Computed values

Compound & Space group & Functional & Density of electronic states g(E) within roughly 0.4 eV on either side of the Fermi level [states/eV per atom] \\
\hline
Ti3Zn3N & Fd-3m & optB88-vdW & 0.734 \\